Crystal & Symmetry & System & Theory & IP [eV] \\
\hline
CdCl2 & I-42d & (100) surface & r2SCAN+rVV10 & 7.8 \\
CdAl4As4Se & R3m & (11-20) surface & r2SCAN+rVV10 & 5.7 \\